{"compound": "zinc-blende GaP", "space_group": "F-43m", "system": "Zn on Ga's site next to a vacancy of P, charge +1, spin 1/2, about C3v symmetry, nucleus: P with 4 Ga at 2.36 Å, 5.8 Å from the atom with the most spin, mean of 3 alike", "method": "PBEsol on HSE06 geometries", "remark": "this charge is never the stable one; the isotropic part lacks core polarization; in a test radical the isotropic part was over 25% off the all-electron value", "isotropic ³¹P hyperfine coupling constant [MHz]": 14.1, "anisotropic part of the ³¹P hyperfine tensor, (A∥ − a_iso)/2 [MHz]": 3.50}
{"compound": "wurtzite GaN", "space_group": "P63mc", "system": "Be on Ga's site next to P on N's site, charge 0, spin 1/2, about Cs symmetry, nucleus: P with 3 Ga at 2.24 to 2.25 Å and 1 Be at 2.25 Å, part of the defect and with the most spin", "method": "DD-PBE0 on HSE06 geometries", "remark": "the isotropic part lacks core polarization", "isotropic ³¹P hyperfine coupling constant [MHz]": 248, "anisotropic part of the ³¹P hyperfine tensor, (A∥ − a_iso)/2 [MHz]": 192}
{"compound": "ZB InP", "system": "(N_P–Va_In) defect complex, charge -2, spin 1/2, about Cs symmetry, nucleus: P with 3 In at 2.55 to 2.56 Å, with the most spin", "method": "HSE06", "remark": "the isotropic part lacks core polarization", "isotropic ³¹P hyperfine coupling constant [MHz]": 287, "anisotropic part of the ³¹P hyperfine tensor, (A∥ − a_iso)/2 [MHz]": 241}
{"compound": "HfSiO4", "space_group": "I41/amd", "system": "(B_Si–P_Si) defect complex, charge +1, spin 1/2, about Cs symmetry, nucleus: P with 4 O at 1.54 Å, part of the defect, 5.03 Å from the atom with the most spin", "method": "HSE06", "remark": "the isotropic part lacks core polarization", "isotropic ³¹P hyperfine coupling constant [MHz]": -0.05, "anisotropic part of the ³¹P hyperfine tensor, (A∥ − a_iso)/2 [MHz]": 0.25}
{"compound": "bixbyite In2O3", "space_group": "Ia-3", "system": "P_O, charge +2, spin 1/2, about C1 symmetry, nucleus: P with 1 O at 1.61 Å and 3 In at 2.36 to 2.74 Å, part of the defect and with the most spin", "method": "r2SCAN on HSE06 geometries", "remark": "this charge is never the stable one; the isotropic part lacks core polarization", "isotropic ³¹P hyperfine coupling constant [MHz]": 213, "anisotropic part of the ³¹P hyperfine tensor, (A∥ − a_iso)/2 [MHz]": 217}
{"compound": "4H-SiC", "system": "(Mg_Si–P_Si) defect complex, 4H polytype, charge +1, spin 1, on the quasi-cubic site of Si and the quasi-cubic site of Si, about C1 symmetry, nucleus: P with 4 C at 1.75 to 1.83 Å, part of the defect, 3.79 Å from the atom with the most spin", "method": "DD-PBE0 on HSE06 geometries", "remark": "the isotropic part lacks core polarization", "isotropic ³¹P hyperfine coupling constant [MHz]": -3.78, "anisotropic part of the ³¹P hyperfine tensor, (A∥ − a_iso)/2 [MHz]": 0.40}